{"compound": "bare ZrN(100) surface", "system": "ordered monolayer of the phosphonic acid C6H7O3P (R-PO(OH)2 → RPO3H* + ½ H2, R = phenyl), molecules packed at 4.77 per nm², 2 to a cell", "method": "rev-vdW-DF2", "mean number of surface anchoring bonds [per molecule]": 2, "average adsorbate–substrate bond length d(O–Zr) [Å]": 2.19}
{"compound": "bare AlN(10-10) surface", "system": "ordered monolayer of the carboxylic acid C8H8O2 (R-COOH → RCOO* + H*, R = benzyl, H* on a surface anion), molecules packed at 4.32 per nm², 2 to a cell", "method": "rev-vdW-DF2", "mean number of surface anchoring bonds [per molecule]": 1.5, "average adsorbate–substrate bond length d(O–Al) [Å]": 1.84}